DFT results

crystal & space group & case & method & remark & result \\
\hline
clean Co(0001) & - & ordered monolayer of the carboxylic acid C12H24O3 (R-COOH → RCOO* + ½ H2, R = 11-hydroxyundecyl), 3.81 × 10¹⁴ molecules/cm², 1 per cell & r2SCAN+rVV10 on rev-vdW-DF2 geometries & this kind of calculation missed its lab check; such changes were mostly too negative & work function shift ΔΦ on coating -2.51 eV \\
SiC & #216 & Sc on Si's site at the C core of the 30° Shockley partial, Burgers vector 1/6⟨112⟩, line along ⟨110⟩, glide plane (111), core structure: glide set, with its core atoms paired along the line, one defect per 12.3 Å of line & HSE06 on r2SCAN geometries & the same calculation in r2SCAN missed its lab check in Si & binding energy to the dislocation in charge state -1 (positive = attractive) 1.23 eV; binding energy to the dislocation in charge state 0 (positive = attractive) 1.76 eV \\
BN & F-43m & N on B's site, net spin 1 μB at charge -1 and 0 μB at charge -2, in a metastable form at charge -2 & HISS & such values missed their lab check & relaxation energy in charge state -1, from the equilibrium geometry of charge state -2 0.81 eV; Huang–Rhys factor S for relaxation in charge state -1 from the geometry of charge state -2 8.3; effective phonon frequency ħΩ for charge state -1 in the -1/-2 configuration coordinate diagram 90 meV; relaxation energy in charge state -2, from the equilibrium geometry of charge state -1 1.00 eV; Huang–Rhys factor S for relaxation in charge state -2 from the geometry of charge state -1 9.9; effective phonon frequency ħΩ for charge state -2 in the -1/-2 configuration coordinate diagram 95 meV \\
a-SiO$_2$ (4.1 OH/nm²) & - & reaction (O)2Ta(NMe2)3* + H2O → (O)2Ta(NMe2)2(OH)* + HNMe2 (co-reactant's ligand exchange; following O-H* + Ta(NMe2)5 → O-Ta(NMe2)4* + HNMe2 and then O-H* + O-Ta(NMe2)4* → (O)2Ta(NMe2)3* + HNMe2; the grafted Ta is bonded to two O of the surface), lateral cell size 1.45 nm² & rev-vdW-DF2//r2SCAN+rVV10 & not checked against measurements; one patch of a glass that a learned potential made & E$_{ads}$ before reaction (negative = bound) -0.76 eV; overall reaction energy ΔE (isolated reactants → isolated products) -0.31 eV; ΔE (separated reactants → adsorbed products, before desorption) -1.28 eV; desorption energy of the gaseous byproduct 0.97 eV \\
titanium boride (TiB$_2$) & #191 & Cd$_{Ti}$ defect & DFT-r2SCAN & not checked against measurements; may not be converged with the cell's size & Cd impurity formation energy, referenced to bulk Cd and bulk Ti 6.90 eV \\
association complex formed by NiCl$_2$ and AlH(CH$_3$)$_2$ in the gas phase before they exchange ligands to yield NiHCl and Al(CH$_3$)$_2$Cl & - & 2S+1 = 3 & ωB97M-V//ωB97X-D3(BJ) & not checked against measurements & enthalpy at 298 K with respect to the infinitely separated reactants -115.8 kJ/mol \\
ordered Hf$_{0.5}$Zr$_{0.5}$O$_2$ & #7 & Si$_{Hf}$–Sc$_{Hf}$ center, polar orthorhombic phase, Hf and Zr in alternate (001) planes, charge 0, spin 1/2, about C1 symmetry, nucleus: Zr with 7 O at 2.01 to 2.50 Å, 2.5 Å from the atom with the most spin & r2SCAN on HSE06 geometries & a lower, rearranged state exists & e²qQ/h (⁹¹Zr) -61.8 MHz; spin-up minus spin-down electron count in the atom's Voronoi cell -0.004 electrons \\
a-InZnO (In:Zn = 2:1) & - & In atom (neighbours O at 2.07, 2.13, 2.17, 2.29 and 2.31 Å; H at 1.87 Å; nearest metal Zn at 3.22 Å; 1.87 Å from the defect) at an O vacancy holding two H (charge 0; as two H on metals; the missing O was bonded to 4 In; nearest metals In at 1.9 Å, In at 2.1 Å, In at 2.4 Å, In at 2.6 Å and In at 3.4 Å) & HSE06 ΔSCF on r2SCAN geometries & not checked against measurements; a learned potential made the glass & In 3d chemical shift in binding energy, referenced to the average of all In sites in the defect-free film -0.46 eV \\
zinc-blende GaAs & F-43m & N on As's site next to Sn on Ga's site, charge 0, spin 1/2, about C3v symmetry, nucleus: Ga with 1 N at 2.03 Å and 3 As at 2.47 to 2.52 Å, 2.03 Å from the atom with the most spin, mean of 3 alike & r2SCAN on HSE06 geometries & a mean over unlike nuclei or directions; the isotropic part lacks core polarization; in a test radical the isotropic part was over 25% off the all-electron value & isotropic hf interaction constant a of ⁶⁹Ga 42.1 MHz; Ga-69 dipolar hyperfine constant A$_{dip}$ (A∥ = A$_{iso}$ + 2A_dip) 3.34 MHz \\
CO-precovered Rh(111) (9.9 CO per nm²) with adsorbed O$_2$ & - & lateral cell area: 1.01 nm² & optB88-vdW//rev-vdW-DF2 & the same calculation in rev-vdW-DF2 missed its lab check on clean surfaces & energy of adsorption (negative = exothermic) -1.10 eV \\
isolated Ag(ads) on biaxially strained Cu(100) (ε = −3%, compressive) & - & - & r2SCAN+rVV10 & - & shortest adatom–Cu bond length at the global-minimum site 2.58 angstrom; vertical distance above the outermost atom of the clean surface, at the minimum-energy site 1.93 angstrom; QTAIM (Bader) charge at the minimum-energy site -0.04 e; adatom local spin magnetic moment, magnitude, by Hirshfeld analysis at the energetically most favourable site 0.00 μB \\
elementary step *CH$_3$CH$_2$OH → *CH$_2$CH$_2$OH + *H on Ir(111) in the presence of 1.9 adsorbed MeCp per nm² & - & lateral cell area: 1.61 nm² & RPBE//rev-vdW-DF2 & any barrier to entering the layer is left out & E$_{TS}$ − E(gas-phase reactant) 1.53 eV \\
first TS of the aqueous Ti(OH)F$_2$-OTi(OH)$_3$ + HCl reaction (Ti-O bond breaking, cluster model of TiO$_2$) & - & 3 further explicit waters, etchant at 1 mol/L, its parts already together, a path on which the metal first binds the new group; at this point: Ti-Cl forms & ωB97M-V/SMD//B3LYP-D4 & the vibrations don't confirm a saddle & Wiberg bond index of the Ti–O bond to the leaving group 0.42; charge of the central Ti in Knizia's intrinsic atomic orbital scheme 1.47 e; net atomic charge of the leaving O from IAO population analysis -0.77 e; Wiberg bond order (WBO) of the forming titanium–chlorine bond 0.08 \\
unsupported 6-cation-layer slab model of the brookite TiO$_2$ (001) surface & - & indexed to lattice parameters 9.2, 5.4 and 5.1 Å, both faces N-substituted, each with 1 × (2 N for 3 O) per 50 Å² cell & r2SCAN+rVV10 & not checked against measurements & surface energy per unit area (mean of both faces, relative to the crystal and free NH3 and H2O at 0 K) 2.8 J m-2; total energy change from the clean film per replacement of 3 O by 2 N, with NH$_3$ uptake and H$_2$O release (exothermic if negative) 4.421 eV; absolute electrostatic potential energy difference between the vacuum regions on either side of the slab 0.00 eV; ionisation potential shift relative to the clean slab (measured from the bulk valence band maximum, averaged over the two faces) -0.07 eV \\
Ni-Al compound Ni$_2$Al$_3$ & #164 & V$_{Al}$–N$_{i}$ center, Al(2d) vacancy & RPBE + defect scattering theory & not checked against measurements; only metastable, as the same atoms are lower as a pair & Tr(Δρ$_0$)/(3c) (c → 0) 36.5 μΩ cm per at.% \\
fifth transition state in the aqueous cleavage of the Si-N bond of SiF2-NH in the ring SiF2NH(SiH2NH) (a cluster model of silicon nitride) by water (helped by H3PO4) & - & 3 further explicit waters, etchant at 1 mol/L, associative path; at this point: Si-O breaks & ωB97M-V/SMD//B3LYP-D4 & - & Wiberg bond index of the Si–N bond to the leaving group 0.44; charge of the central Si in Knizia's intrinsic atomic orbital scheme 1.87 e; net atomic charge of the leaving N from IAO population analysis -0.94 e \\
a-In–Ga–Zn–O with cation ratio In:Ga:Zn = 1:1:2 & - & 19 O atoms (those within 4 Å of the defect) at an O vacancy with one H 3.1 Å away (charge -1; as H on metal; the missing O was bonded to 2 Ga and 1 Zn; the metals nearest to the vacant site are In at 1.8 Å, Zn at 2.1 Å, Ga at 2.7 Å, In at 3.0 Å and Ga at 3.1 Å) & DFT-r2SCAN & not checked against measurements; a learned potential made the glass; it may ionize in a larger cell; metals trap two of the electrons, and in HSE06 such forms are almost never as stable as charge +1; without the cell's charged background, about 0.2 eV higher per unit of positive charge & average initial-state O 1s BE shift vs. the same atoms in the defect-free cell -0.09 eV \\
Mo(N(CH3)2)4 adsorbed on Mo(110) precovered with 14.3 Zn per nm² & - & 1.75 nm² cell & rev-vdW-DF2 & - & total net Bader charge summed over the adsorbate atoms 0.31 e; adsorbate-induced work function change -1.39 eV; highest harmonic vibrational frequency of the adsorbate 3010 cm⁻¹ \\
the aqueous cleavage of the Si-N bond of Si(CH3)3-NHSiH3 (a cluster model of SiCN) by H2PO4⁻ & - & 3 further explicit waters, etchant at 1 mol/L, direct path with no adduct & LC-ωPBE-D3(BJ)/SMD//B3LYP-D4 & this method missed its lab check; the change with temperature is unreliable; ωB97M-V's Si-N barriers are far below those from measured etch rates & decadic logarithm of the Eyring–Polanyi rate per bond in s⁻¹ at 80 °C with etchant at 1 mol dm⁻³ -1.0; decadic logarithm of the Eyring–Polanyi rate per bond in s⁻¹ at 160 °C with etchant at 1 mol dm⁻³ -0.2 \\
reaction AlH$_3$F* → AlH$_3$* + F* on Al-terminated D023-ZrAl$_3$(110) & - & - & RPBE//rev-vdW-DF2 & this method puts whole depositions too far uphill & surface reaction energy ΔE, each adsorbate in its own cell -0.29 eV \\
COOH* dissociating to CO$_2$* + H* on Al/Cu-terminated θ-CuAl$_2$(101) & - & - & optB88-vdW//rev-vdW-DF2 & the same calculation in rev-vdW-DF2 missed its lab check & activation energy from the adsorbed reactant 0.87 eV \\
amorphous In-Ga oxide (In:Ga = 3:1) & - & O atom (bonded to 2 In and 1 Ga; 3.19 Å from the defect) at an O vacancy (charge +2; the missing O was bonded to 3 In; nearest metals In at 2.2 Å, In at 2.3 Å, In at 2.4 Å, Ga at 3.6 Å and Ga at 3.8 Å) & HSE06 on r2SCAN geometries & such values missed their lab check; a learned potential made the glass; includes a lasting rearrangement of the glass & ¹⁷O quadrupolar coupling constant C_Q 5.04 MHz \\
a-InGaO (In:Ga = 1:1) & - & Ga atom (bonded to 4 O; 3.78 Å from the defect) at interstitial H (charge -1; as H on metal; nearest metals Ga at 1.5 Å, In at 2.3 Å, Ga at 3.2 Å, In at 3.3 Å and Ga at 3.3 Å) & LAK on r2SCAN geometries & such values missed their lab check; a learned potential made the glass; usually not the lowest form at this charge & gallium-71 quadrupolar coupling C_Q -9.7 MHz \\
a-In–Ga–Zn–O with cation ratio In:Ga:Zn = 5:1:3 & - & Zn atom (neighbours O at 1.93, 1.96, 2.02 and 2.07 Å; nearest metal Zn at 3.00 Å; 3.52 Å from the defect) at interstitial H (charge +1; as a hydroxyl; nearest metals Zn at 2.4 Å, Ga at 2.4 Å, In at 2.4 Å, In at 2.5 Å and Zn at 2.6 Å) & r2SCAN ΔSCF & not checked against measurements; a learned potential made the glass; without the cell's charged background, about 0.2 eV higher per unit of positive charge & Zn 2p chemical shift in binding energy, referenced to the average of all Zn sites in the defect-free film 0.21 eV \\